First-principles data

## rhombohedral Br₂CaZn (R3̄m, no. 166), using the CaHgBr₂ cell parameters
HSE06 results
theoretical band gap Eg: 2.95 eV

## tetragonal F₃K₂Na (I4/mmm, no. 139)
DD-r2SCANH results
theoretical band gap Eg: 12.07 eV

## trigonal In₃PSTe (P3m1, no. 156)
r²SCAN results
cell volume per atom: 24.0 A^3/atom

## ZnSbS3 (C2/m)
PET-MAD-S 1.6+D3(BJ) (machine-learned potential) results
softest optical mode frequency at q = 0 (negative if unstable): 33.81 cm-1

## cubic HgKPSr (F4̄3m, no. 216)
HSE06 results
theoretical band gap Eg: 1.33 eV

## IrNi2MgB (P4/mmm)
PBEsol results
DOS near EF (about ±0.2 eV): 0.206 states/eV per atom
G_VRH: 93.91 GPa
E_Hill: 242.0 GPa
elastic constant C11: 353.4 GPa
elastic constant C12: 90.08 GPa
elastic constant C13: 85.92 GPa

## trigonal Ni₂Pt₃Ru (P3m1, no. 156)
HSE06 results
remark: doubtful
ΔEf: -0.11 eV per atom

## orthorhombic ordered Cd₀.₇₅Zn₀.₂₅Te₀.₇₅S₀.₂₅ (Pmm2, no. 25)
HSE06 results
cell volume per atom: 30.9 A^3/atom

## orthorhombic BeSe₃Te₂Zn₄ (Imm2, no. 44)
r²SCAN results
remark: without LO-TO splitting
ω_max(Γ): 481 cm-1

## Sc3Sb2Te (P-3m1)
PBEsol results
ab-plane ρ × λ: 20.81 10⁻¹⁶ Ω m²
(ρλ)_c: 25.76 10⁻¹⁶ Ω m²
νH: 0.260
polycrystalline longitudinal sound velocity: 4.651 km s⁻¹
polycrystalline transverse sound velocity: 2.650 km s⁻¹
elastic-constant Debye temperature TD: 301.9 K

## β-Mg₂O₇V₂, -1% (010) biaxial strain
rev-vdW-DF2 results
theoretical band gap Eg: 2.73 eV

## monoclinic ordered Mg₀.₂₅Cd₀.₅Hg₀.₂₅S (Pm, no. 6), ε_[001] = -2.4%, uniaxial
r²SCAN results
unit-cell parameter a: 6.758 Å
b lattice parameter: 4.191 Å
lattice constant c: 6.965 Å
mass density: 4.865 g cm⁻³
average nearest-neighbor distance: 2.494 Å
min. Mg–1NN distance: 2.446 Å

## tetragonal RhSi₂V₂ (P4/mbm, no. 127)
r²SCAN results
ρ(300 K): 72.0 μΩ cm

## triclinic AlIn₂LuS₂Se₄ (P1, no. 1)
r2SCAN+SOC results
theoretical band gap Eg: 1.31 eV

## tetragonal Pt₂ScY (P4/mmm, no. 123)
HSEsol+SOC results
theoretical band gap Eg: 0.00 eV

## trigonal InN₃Sc₂ (P3̄m1, no. 164)
PBEsol results
theoretical band gap Eg: 0.95 eV